Calculated properties

According to r²SCAN+rVV10, Pm-3m SmRh(110) on Fm-3m PbS(110) (remark: this method failed a lab check: work of separation) has a work per unit area to separate the interface into two free surfaces of 1.78 J/m².
According to r²SCAN+rVV10, Bi (0001)/MgWO4 (−111) (wolframite structure) (remark: this method failed a lab check: a work of adhesion's change between two substrates) has a reversible work per unit area to separate the interface into two free surfaces of 0.30 J/m², a work of adhesion (limited to the metal's work of cohesion) of 0.30 J/m² and a wetting angle of 92 degrees.
According to r²SCAN+rVV10, Pd (111)/Li2O (110) (antifluorite structure) (remark: this method failed a lab check: a work of adhesion's change between two substrates) has a reversible work per unit area to separate the interface into two free surfaces of 1.20 J/m², a work of adhesion (limited to the metal's work of cohesion) of 1.20 J/m² and a wetting angle of 111 degrees.
At the r²SCAN+rVV10 level, the monoclinic YTaO4 (010)/chalcopyrite CaGeN2 (110) interface shows a work per unit area to separate the interface into two free surfaces of 1.42 J/m², a minimum interfacial distance of 2.16 Å and an interfacial dipole energy of 0.71 eV.